Simulation summary

TaTeS in P-3m1; optB86b-vdW; V/N: 23.3 Å³/atom
CsTi3Bi3 in C2/m, non-spin-polarized; r2SCAN+rVV10; V/N: 27.7 Å³/atom
AgMg2ZnGaTe5 in C2221; r2SCAN+rVV10; V/N: 31.0 Å³/atom
CsK2Cu3P2 in R-3m; DFT-r2SCAN; V/N: 24.6 Å³/atom